Calculated properties

We ran TASK on TlSeS (P21/c) and found that its electron band mass is 0.62 m0.

When In7AlAs2Sb6 (Pm) is calculated with PET-MAD-S 1.6 (machine-learned potential), the Θ_D (elastic) is 212.2 K.

When Zr2Pt2Te3Se5 (Pm) (uniaxially strained by +0.8% along [010]) is calculated with r2SCAN+rVV10, the density of states N(E) averaged over approximately E_F ± 0.4 eV is 0.186 states/eV per atom, the total energy per atom referenced to zero strain is 0.534 meV atom⁻¹ and the tension-positive uniaxial stress is 0.828 GPa.

When Cs2Sr2PAs (P4mm) (-2.25% biaxial strain parallel to (001), zero out-of-plane strain) is calculated with rMS-RPBEl, the total energy per atom referenced to zero strain is 5.961 meV atom⁻¹ and the mean in-plane stress σ_∥ (positive = tensile) is -0.978 GPa.

When intermetallic Mg4Pd2GaAl (P-6m2) is calculated with PET-OMat-S (machine-learned potential) (remark: without LO-TO splitting), the highest Γ-point phonon frequency is 302 cm⁻¹.

When Li2GeTe3 (Imm2) is calculated with GGA-PBEsol, the formation enthalpy is -0.5 eV per atom.

We ran r2SCAN+D3(BJ) on hafnium vanadium tin sulfide (HfV2SnS8) (P2/m) (spin-unpolarized) and found that its density of states N(E) averaged over approximately E_F ± 0.4 eV is 0.628 states/eV per atom and its energy relative to the solution obtained from ferromagnetic initial spins is 260.1 meV per V atom.

When PuSi (Pnma) is calculated with MACE-MPA-0 (machine-learned potential), the bulk modulus is 86 GPa.

We ran GGA-PBEsol on intermetallic Co3Cu3Sn2 (Pm) and found that its density of states N(E) averaged over approximately E_F ± 0.2 eV is 0.722 states/eV per atom, its electron spin polarization in an energy window around E_F is -11.05 % and its largest atomic spin magnetic moment is 0.467 Bohr magnetons.

We ran r²SCAN on Al5Sb3As2 (C2) and found that its calculated band gap is 1.5 eV.

We ran GGA-PBEsol on Ca2Zn3S3Te2 (R3m) and found that its harmonic mean of the directional hole effective masses is 0.299 m0.

When cubic perovskite lead hafnate is calculated with GGA-PBEsol (remark: doubtful: two programs disagree under PBEsol), the formation enthalpy is -2.6 eV per atom.